DFT results

glassy InGaZnO4, In atom (with a share of the trapped electrons; neighbours O at 2.10, 2.12, 2.18 and 2.34 Å; nearest metal In at 2.93 Å; 1.58 Å from the defect) at an O vacancy holding one H (charge -1; as H on metal; the missing O was bonded to 2 In, 1 Ga and 1 Zn; nearest metals In at 1.6 Å, In at 2.0 Å, Zn at 2.2 Å, Ga at 3.3 Å and Ga at 3.4 Å) by r²SCAN (remark: not checked against measurements; a learned potential made the glass; metals trap two of the electrons, and in HSE06 such forms are almost never as stable as charge +1; without the cell's charged background, about 0.2 eV higher per unit of positive charge; with the core hole its sign may differ) → initial-state indium 1s core-electron binding energy minus its mean value in the film without defects 0.06 eV, defect-induced initial-state shift in the In 1s binding energy of the same atom 0.30 eV